Calculated properties

NbV₂S(1 1 2) slab (space group Cmcm, orthorhombic); r²SCAN; surface energy 1.97 J/m²
CoFeF₆ (space group P6/m, hexagonal); r2SCAN+U; gain of the lowest order found, collinear or not, over the try's own 9.9 meV per magnetic atom; gain of a non-collinear order with the crystal held 10.4 meV per magnetic atom; angle between the nearest spins that lie on no one line 120 °; gain of a non-collinear order over the lowest collinear one 9.9 meV per magnetic atom; gain of a non-coplanar order over the lowest flat or collinear one 0.0 meV per magnetic atom; lead of the lowest order, collinear or not, over parallel spins 146 meV per magnetic atom
FeIn₄Si₅ (space group P3m1, trigonal); r²SCAN; energy of formation -0.03 eV per atom
MnTiTe2 (space group Pc); r2SCAN+rVV10; energy of formation -0.53 eV per atom
Y₄TiSb₅ (space group P3̄m1, trigonal); r2SCAN+rVV10; energy of formation -1.19 eV per atom
Ti₄Mn₆GeSi (space group P3̄m1, trigonal); r²SCAN; shear modulus 98 GPa; Young's modulus 223 GPa
Tl₂WO₆(112̄1) slab (space group P321, trigonal); r²SCAN; surface energy 0.68 J/m²
Sc2Si5Sb3 (space group Cmcm); r2SCAN+rVV10; volume 23.7 Å³ per atom